Crystal & Symmetry & Theory & Remark & Result & measured \\
\hline
YTa7O19 & P-6c2 & DFT-HSE06 & - & calculated minimum direct band gap 4.83 eV & - \\
GeOS & I212121 & DFT-r2SCAN & - & calculated minimum direct band gap 3.34 eV & - \\
(SF3)(BF4) & F23, #196 & DFT-HSE06 & - & calculated minimum direct band gap 7.15 eV & - \\
Dy2Ti2O7 & P2_1, #4 & DFT-HSE06 & 4f levels left out & calculated minimum direct band gap 4.72 eV & - \\
MgZn(CN2)2 & I-42d, #122 & DFT-HSE06 & - & calculated minimum direct band gap 4.73 eV & - \\
BaSr2Y2Cu2PtO10 & Cm, #8 & r2SCAN+U & - & calculated minimum direct band gap 1.98 eV; calculated electronic band gap Eg with SOC included 1.77 eV & - \\
Al4C2SeS & I-4, #82 & DFT-HSE06 & - & calculated minimum direct band gap 2.28 eV & - \\
Ga2As2HBr & R3m, #160 & DFT-HSE06 & - & calculated minimum direct band gap 1.85 eV; calculated electronic band gap Eg with SOC included 1.72 eV & - \\
Lu2Cu3FeO6 & C2/m, #12 & r2SCAN+U & - & calculated minimum direct band gap 1.89 eV; calculated electronic band gap Eg with SOC included 1.84 eV & - \\
PtPo7O16 & C2 & DFT-HSE06 & - & calculated minimum direct band gap 3.15 eV & - \\
chalcopyrite CuGaS2 & I-42d & DFT-HSE06 & - & calculated minimum direct band gap 2.15 eV & band gap = 2.48 eV (chalcopyrite, polycrystal, 300 K, direct, photoacoustic spectroscopy) \\
MnTcN & P6_3mc, #186 & DFT-HSE06 & - & calculated minimum direct band gap 0.53 eV & - \\
Ca3Sc2Ta2Mo3O20 & C2/c, #15 & DFT-HSE06 & - & calculated minimum direct band gap 4.74 eV; crystal density 5.33 g/cm³; energy relative to competing phases 43 meV atom⁻¹ & - \\
ZnGeS3 & Cm, #8 & r2SCAN+D4 & - & calculated minimum direct band gap 1.22 eV; calculated electronic band gap Eg with SOC included 1.11 eV & - \\
TlF-I & P4/nmm & DFT-HSE06 & - & calculated minimum direct band gap 3.88 eV & - \\
PON & Cc, #9 & DFT-r2SCAN & - & calculated minimum direct band gap 6.31 eV & - \\
Ga2Se5 & Pnn2, #34 & DFT-HSE06 & - & calculated minimum direct band gap 2.00 eV; crystal density 4.74 g/cm³; energy relative to competing phases 21 meV atom⁻¹ & - \\
LiBiS2 & R-3m, #166 & DFT-HSE06 & - & calculated minimum direct band gap 2.02 eV; calculated electronic band gap Eg with SOC included 1.28 eV & - \\
pyrochlore Pb2Ta2O7 & Fd-3m & DFT-HSE06 & - & calculated minimum direct band gap 2.69 eV; calculated electronic band gap Eg with SOC included 2.58 eV; crystal density 9.60 g/cm³; energy relative to competing phases 78 meV atom⁻¹ & - \\
Hg2Ni3TeO8 & C2/m, #12 & r2SCAN+U & - & calculated minimum direct band gap 1.40 eV & - \\
MnSeO4 & Cmcm, #63 & DFT-HSE06 & - & calculated minimum direct band gap 4.18 eV; crystal density 4.07 g/cm³; energy relative to competing phases 14 meV atom⁻¹ & density = 4.311 g/cm³ (α, NiSO4 type, X-ray density) \\
Ba2BiAlSe5 & Pnma, #62 & DFT-r2SCAN & - & calculated minimum direct band gap 2.48 eV & - \\
Ca2SnGeTe4 & Pm, #6 & DFT-HSE06 & - & calculated minimum direct band gap 1.05 eV & - \\
HgTaHS2 & P-6m2, #187 & DFT-HSE06 & - & calculated minimum direct band gap 0.73 eV & - \\